{"compound": "RbSr(CO3)F", "space_group": "P-6m2", "method": "DFT-PBE", "theoretical band-gap energy [eV]": 4.16}
{"compound": "K3AuTe2", "space_group": "R-3c", "method": "DFT-HSE06", "theoretical band-gap energy [eV]": 2.97}